Computed values

Li₈Te₃O (Pm3̄m, no. 221) was studied in GGA-PBE (remark: doubtful: the cell and its end members may not have kept one structure), where its enthalpy of mixing ΔH_mix from the Fm3̄m end members Li₂O and Li₂Te equals 163.5 meV per atom.